Calculated properties

Crystal; Space group; System; Theory; Remark; Result
Ag1 Pd1 Sr2; P4/mmm; La on the Sr site (La(Sr)), 1 out of 16; HSE06 hybrid DFT; -; substitution energy -0.31 eV
Ga3 Mg1 Y4; P4/mmm; neutral Ga vacancy (V(Ga)) (site 2 of 3), 32-atom supercell, elemental reference states; HSE06 hybrid DFT; doubtful: it includes the strain energy of another functional's geometry; formation energy 2.58 eV